Computed values

tetragonal Hf₃Ru₄Fe (P4/mmm), neutral Hf-on-Ru antisite (9-fold site), calculated in a cell of 32 atoms; DFT-PBEsol; average nearest-neighbor outward relaxation at the defect site: 0.075 Å; largest displacement of a host atom: 0.096 Å